Computed values

| Compound | Symmetry | System | Theory | Result |
|---|---|---|---|---|
| Ca5V3O12F | P63/m | - | r²SCAN | energy above hull 0.0 meV/atom; cohesive energy 6.03 eV/atom; density 3.29 g/cm³ |
| EuGaSn | P63/mmc | - | r²SCAN | states at Fermi level with spin-orbit coupling 0.34 per eV per atom |
| Y4As2PTe | P2/m | - | r²SCAN+rVV10 | electrons per atom (filled shells, Y 4d) 2.0; electrons per atom (filled shells, As 4s) 1.5; band centre from the Fermi level (filled shells, As 4s) -11.14 eV; electrons per atom (filled shells, As 4p) 4.0; band centre from the Fermi level (filled shells, As 4p) -3.03 eV; electrons per atom (filled shells, P 3p) 4.1 |
| Y3Mg3Rh2Cu | P-62m | - | r²SCAN | unscreened plasma energy of free electrons 3.40 eV; least unscreened plasma energy over polarisations 2.87 eV; lowest plasmon 12.28 eV; plasmonic quality −ε1/ε2 at 633 nm 0.24; sunlight absorbed by an opaque piece 35 %; daylight through a 10 nm film 24 % |
| Rb5InBr6 | C2/m | - | r²SCAN+rVV10 | band centre from the valence band top (filled shells, Br 4p) -1.71 eV |
| BaIr2Zn5 | Immm | Ir-193 Mossbauer data | r²SCAN | isomer shift against Ir metal (Ir) 0.71 mm/s |
| LaNi4Zn8 | I4/mmm | - | r²SCAN | nearest neighbours (Ni–Zn) 2.49 Å; nearest neighbours (La–Zn) 2.99 Å |
| ScHf5Ir6 | Immm | - | r²SCAN | states at Fermi level with spin-orbit coupling 0.65 per eV per atom; cohesive energy with spin-orbit coupling 7.03 eV/atom |